Computed values

HSE06 ΔSCF on r2SCAN geometries predicts that a random atom in amorphous InGaZnO₄ (without defects) (remark: not checked against measurements; a learned potential made the glass) has a ΔEB(Ga 2p) relative to the Ga average in the defect-free film (mean of 16 sites) of 0.06 eV, a Ga 2p binding energy minus its mean over Ga atoms in the defect-free film, lowest of 16 sites of -0.28 eV, a highest of 16 site-resolved gallium 2p binding-energy shifts, with the gallium mean in the defect-free film taken as zero of 0.67 eV, a Ga 2p XPS BE shift variability between sites (1 SD, n = 16) of 0.26 eV, a ΔEB(Ga 2p) relative to the Ga average in the defect-free film (mean of the 8 sites coordinated to 4 O) of 0.09 eV and a ΔEB(Ga 2p) relative to the Ga average in the defect-free film (mean of the 7 sites coordinated to 5 O) of 0.01 eV.
LAK ΔSCF on r2SCAN geometries predicts that a Ga atom (with a share of the trapped electrons; neighbours O at 1.90, 1.93, 2.05 and 2.19 Å; nearest metal Ga at 2.36 Å; 1.92 Å from the defect) at an O vacancy holding one H (charge -1; as H on metal; the missing O was bonded to 3 Ga; nearest metals Ga at 1.7 Å, Ga at 1.9 Å, Ga at 2.2 Å, Ga at 2.7 Å and Ga at 3.2 Å) in amorphous Ga₂O₃ (remark: not checked against measurements; a learned potential made the glass; metals trap two of the electrons, and in HSE06 such forms are almost never as stable as charge +1; without the cell's charged background, about 0.2 eV higher per unit of positive charge) has a ΔBE(Ga 2p) relative to the Ga mean in the defect-free film of -0.75 eV.